First-principles data

MoPd14Cu (P4/mmm) was studied in r2SCAN meta-GGA, where its Mo 4d PDOS at E_F (states/eV/Mo atom) equals 1.59, its Pd 4d PDOS at E_F (states/eV/Pd atom) equals 0.86 and its Cu 3d PDOS at E_F (states/eV/Cu atom) equals 0.24.
Mg5Ni6Si (Immm) was studied in r2SCAN meta-GGA, where its electric field gradient V_zz at Si equals -1.11 ×10²¹ V/m² and its Si quadrupolar asymmetry parameter η_Q equals 0.86.
Within r2SCAN meta-GGA, YbIrGe3 (I4mm) is found to have a spectral width of the hyperbolic regime of 0.00 eV and an interband ε_2 averaged over 800–2500 nm of 42.
Within r²SCAN+U, CaCo2(P2O7)2 (P1) is found to have a ∂E_g/∂p of 32.0 meV/GPa, a computed band-gap deformation potential dE_g/d ln V of -2.56 eV, a computed slope of the minimum direct gap vs. ln(V/V_0) of -2.56 eV, a volume scaling exponent of the magnetic moment of -0.02 and a modulus of hydrostatic compression of 80.1 GPa.
Within r2SCAN meta-GGA, YHfIr2 (P4/mmm) is found to have a volume per atom of 18.7 Å³ per atom.
Within r2SCAN meta-GGA, AgSc(SeO4)2 (C2/m) is found to have a density of states effective mass for electrons of 0.59 m_e, an effective density of states in the conduction band at room temperature of 1.1e+19 per cm³, an energy offset of the second conduction band from the first of 1.06 eV, a m_h* of 5.7 m_e, a hole DOS effective mass of 7.1 m_e and a 300 K effective density of valence-band states N_V of 4.8e+20 per cm³.
EuMn2P2 (P-3m1) was studied in r2SCAN meta-GGA, where its average atomic basin volume of europium from Bader analysis equals 19.3 Å^3, its average atomic basin volume of manganese from Bader analysis equals 13.7 Å^3 and its average atomic basin volume of phosphorus from Bader analysis equals 26.4 Å^3.
CaRuPdSi2 (I-4m2) was studied in r2SCAN meta-GGA (remark: metallic, and in good metals electrons carry most of the heat), where its bulk/shear modulus ratio equals 1.59, its P-wave velocity V_P equals 6.26 km/s, its transverse sound velocity equals 3.66 km/s, its mean sound speed equals 4.06 km/s, its T_D equals 471 K and its κ_L,min equals 1.1 W m⁻¹ K⁻¹.
DyErSe2Br2 (Pmm2) was studied in r²SCAN+rVV10, where its hole DOS effective mass equals 1.7 m_e, its 300 K effective density of valence-band states N_V equals 5.7e+19 per cm³ and its energy separation between the two highest valence bands equals 0.02 eV.
Within r²SCAN+rVV10, BaAg2AsSe4 (I222) is found to have a mean Bader charge on silver atoms of 0.28 e, a mean Bader charge on barium atoms of 1.48 e, a mean Bader charge on arsenic atoms of 0.61 e and a mean Bader charge on selenium atoms of -0.66 e.
Within r2SCAN meta-GGA, SrAgZn (C2/m) is found to have a volume per atom of 24.6 Å³ per atom.
K2MnPO3F4 (P21/c) was studied in r²SCAN+U, where its computed energy gap equals 2.00 eV.
Zn2InCr3S8 (R-3m) was studied in r2SCAN meta-GGA, where its computed energy gap equals 1.75 eV.
C22H30CoN12O8 (P-1) was studied in r²SCAN+rVV10, where its volume per atom equals 8.9 Å³ per atom.
Within r²SCAN+rVV10, SnSbAs (P3m1) is found to have an average atomic basin volume of tin from Bader analysis of 23.9 Å^3, an average atomic basin volume of antimony from Bader analysis of 27.7 Å^3 and an average atomic basin volume of arsenic from Bader analysis of 24.4 Å^3.
Y4FeB14 (P4/mnc) was studied in r2SCAN meta-GGA, where its mean Bader charge on yttrium atoms equals 1.79 e, its mean Bader charge on iron atoms equals 0.13 e and its mean Bader charge on boron atoms equals -0.52 e.